DFT results

When a SrIrCuZn(11$\bar{2}$0) slab (space group R3m) (4.3 Å slab) is calculated with PBEsol, the work function Φ is 3.81 eV.

We ran WC on an Au$_3$Ag$_2$In(1 0 0) slab (space group Pmmn) (4.8 Å slab) and found that its work function Φ is 4.71 eV.

When an ordered RhAs$_{0.5}$Sb$_{0.5}$(0 0 1) slab (space group P2$_1$/c) (8.7 Å slab) is calculated with PBEsol, the work function Φ is 4.69 eV.

We ran PBEsol on a FeCo$_2$Ga(1 1 0) slab (space group Fm$\bar{3}$m) (8.0 Å slab) and found that its work function Φ is 4.87 eV.

When a ZrTa$_2$Nb$_3$(1 1 0) slab (space group P4/mmm) (9.3 Å slab) is calculated with HSE06, the work function Φ is 4.57 eV.

When a Co$_3$PdNi(11$\bar{2}$0) slab (space group R3m) (5.1 Å slab) is calculated with PBEsol, the work function Φ is 4.57 eV.

We ran LDA on a sodium bismuthide(10$\bar{1}$0) slab (space group P$\bar{3}$c1) (13.5 Å slab) and found that its work function Φ is 3.77 eV.

We ran PBEsol+D3 on a SnGe$_2$(0 0 1) slab (space group I4$_1$/amd) (d$_{slab}$ = 18.0 Å, hydrogen termination) and found that its work function Φ is 4.34 eV.

We ran WC on a Ni$_7$Al$_3$(0 1 0) slab (space group C2/m) (5.4 Å slab) and found that its work function Φ is 4.54 eV.

When a PtAu$_2$(11$\bar{2}$0) slab (space group P$\bar{3}$m1) (4.3 Å slab) is calculated with PBEsol, the work function Φ is 5.24 eV.

We ran rMS-RPBEl on an ordered Hf$_{0.5}$Zr$_{0.5}$N(1 0 0) slab (space group Pmmn) (14.1 Å slab) and found that its work function Φ is 3.68 eV.

When the (100) surface of Pt4Au (space group I4/m) (9.4 Å film) is calculated with PBEsol, the work function Φ is 5.43 eV.

We ran SCAN+rVV10 on an YRh$_2$B$_2$C(1 0 0) slab (space group I4/mmm) (3.7 Å slab) and found that its work function Φ is 4.25 eV.

We ran HISS on a (0001) film of Au3Sb2 (about 8 Å thick) (remark: doubtful: the k-mesh, or the interpolation on it, may be too coarse) and found that its work function Φ is 4.09 eV.

When a BaMg$_5$Pt$_2$(0 1 0) slab (space group Immm) (12.2 Å slab) is calculated with LDA, the work function Φ is 3.30 eV.

We ran HSE06 on a Sc$_2$Pt$_2$Ga$_3$Al(0 1 0) slab (space group Cm) (4.2 Å slab) and found that its work function Φ is 4.29 eV.

When a (010) film of CaPtGa2 (about 10 Å thick) is calculated with optB88-vdW, the work function Φ is 3.14 eV.

When the (110) surface of Hf2TaNi (space group P4/mmm) (8.8 Å film) is calculated with LDA, the work function Φ is 3.72 eV.

We ran r²SCAN on the (100) surface of BaFeP (space group P4/nmm) (5.7 Å film) and found that its work function Φ is 2.63 eV.

When a RuCu$_2$Al$_6$(0001) slab (space group P$\bar{3}$m1) (10.2 Å slab) is calculated with HSE06, the work function Φ is 3.98 eV.

When the (110) surface of Hf2NbGa (space group P4/mmm) (12.1 Å film) is calculated with optB88-vdW, the work function Φ is 4.50 eV.

We ran r²SCAN on a Ru$_2$Co$_3$Ni(11$\bar{2}$0) slab (space group P3m1) (3.9 Å slab) (remark: doubtful) and found that its work function Φ is 4.38 eV.

When $\mathrm{V_{Cu}}^{0}$ in a sheet of CuAsO$_2$ (32-atom host supercell) is calculated with r²SCAN (remark: doubtful), the work function Φ is 5.13 eV.

When a Ti$_3$Nb$_2$Ru$_5$(1 1 0) slab (space group P4/mmm) (8.7 Å slab) is calculated with r²SCAN, the work function Φ is 4.50 eV.